crystal & space group & system & theory & remark & result \\
\hline
Ga8Se5S3 & P3m1 & - & PBE+D3(BJ) & - & hole effective mass (harmonic mean over directions) 0.285 m_e \\
Mg$_2$Zn$_3$O$_5$ & No. 12 & [010]–[100] shear strain: +3% & DFT-PBE & doubtful & hole effective mass (harmonic mean over directions) 1.093 m_e \\
GeO$_2$ & No. 15 & (001) biaxial strain, ε = +1% & PBEsol+D3(BJ) & doubtful & hole effective mass (harmonic mean over directions) 5.518 m_e \\
B$_2$NP & No. 156 & - & RPBE & - & hole effective mass (harmonic mean over directions) 0.332 m_e; G$_{Hill}$ 181.1 GPa; VRH-averaged elastic modulus E 419.1 GPa; C11 426.6 GPa; C12 87.89 GPa \\
Y2ZnP2Br2 & R3m & - & TPSS & doubtful: the gap is so narrow that the bands may be inverted & hole effective mass (harmonic mean over directions) 2.108 m_e \\
PbSnP$_2$ & No. 156 & - & RPBE+D3 & - & hole effective mass (harmonic mean over directions) 0.480 m_e \\
Ga4Al3As7 & Cm & - & DFT (LDA) & - & hole effective mass (harmonic mean over directions) 0.147 m_e \\
Ca$_2$LaTaO$_6$ & No. 25 & under an applied pressure of 2 GPa & DFT (r2SCAN) & doubtful & hole effective mass (harmonic mean over directions) 3.129 m_e \\